Computed values

Calculations on the initial uptake of methoxo(methyl)bis(methylcyclopentadienyl)hafnium after the inhibitor bis(dimethylamino)dimethylsilane (100 Pa; a full layer wherever it stays) on bare Cu(111) versus amorphous HfO2 with 6.7 OH per nm² (precursor at 10 Pa) with transition-state theory on optB88-vdW//r2SCAN+rVV10 (no better than guessing on published processes) (remark: r2SCAN+rVV10 missed its lab check on sticking probabilities; first steps on ideal surfaces, not a film's selectivity; one patch of a glass that a learned potential made; the limits are for a further step that takes 1 s or no time; this approach missed its lab check on selectivity; uptake on Cu(111) may be too high; uptake on HfO2 is rough) yield a lower estimate of log10 of the relative uptake rate, Cu(111) vs. HfO2, at T = 150 °C of 9.6, a lower estimate of log10 of the relative uptake rate, Cu(111) vs. HfO2, at T = 250 °C of 7.9, a lower estimate of log10 of the relative uptake rate, Cu(111) vs. HfO2, at T = 350 °C of 6.7, an upper bound of log_10(r_Cu(111)/r_HfO2), r = uptake rate, at 150 °C of 19.9, an upper bound of log_10(r_Cu(111)/r_HfO2), r = uptake rate, at 250 °C of 16.4 and an upper bound of log_10(r_Cu(111)/r_HfO2), r = uptake rate, at 350 °C of 14.0.